First-principles data

Compound  System  Method  Remark  Result
a free-standing (101) film of 6 cation layers cut from polar orthorhombic (Pmn21) HfO2  indexed on a 3.4 × 5.1 × 3.8 Å cell, with 1 × (OH⁻ added on the positive face and H⁺ added on the negative face) per 26 Å² cell, faces named by its polarization as cut  r2SCAN+rVV10  not checked against measurements; the film left that phase as it relaxed, and what it became depends on the search; sensitive to the arrangement of H; the k-mesh can miss a band edge  ionisation potential at the positive polar surface 6.78 eV; ionisation energy at the polarisation's negative face 6.35 eV; EA of the positively polarized surface 3.00 eV; EA (negative polar face) 2.57 eV; computed electronic band gap (counting any surface states) 3.78 eV
isolated slab with 5 metal-atom layers built from bulk P42/nmc Hf0.5Zr0.5O2 in the (101) orientation  indexed using lattice parameters 3.6, 3.6 and 5.2 Å, Hf planes alternating with Zr planes, 2 exchange(s) of type O → 2 F per 45 Å² on each of the two surfaces  one-shot HSE06 on r2SCAN+rVV10 orbitals and geometries  not checked against measurements; the k-mesh can miss a band edge  IP (surface with the higher vacuum level) 9.97 eV; IE (lower-E_vac face) 9.93 eV; E_vac − E_CBM at the surface with the higher vacuum level 3.71 eV; EA (lower-vacuum-level face) 3.68 eV; computed electronic band gap (counting any surface states) 6.26 eV
free-standing ZrO2 slab (parent phase: monoclinic P21/c, orientation: (100), cation layers: 6)  2 O adsorbed as peroxide per 28 Å² cell on each surface  HSE06 on r2SCAN+rVV10 geometries  not checked against measurements; the k-mesh can miss a band edge  mean ionization potential (IP) of the top and bottom surfaces 8.73 eV; electron affinity averaged over both surfaces 4.61 eV; computed electronic band gap (counting any surface states) 4.12 eV
a free-standing (100) film of 12 cation layers cut from rock salt (Fm-3m) MgO  bare  r2SCAN+rVV10  the same calculation in HSE06 missed its lab check; the k-mesh can miss a band edge  bulk-referenced ionization potential (average of the two surfaces) 5.45 eV